MnP-type NiGe | r2SCAN | mass density: 8.20 g/cc | E_compound − E_competing phases: -38 meV atom⁻¹ | cohesive energy: 4.53 eV atom⁻¹ | N(EF): 0.29 per eV per atom
monoclinic Al₂Cu₂Te₃S (No. 5) | r2SCAN+rVV10 | mass density: 5.04 g/cc | E_compound − E_competing phases: 33 meV atom⁻¹ | cohesive energy: 3.79 eV atom⁻¹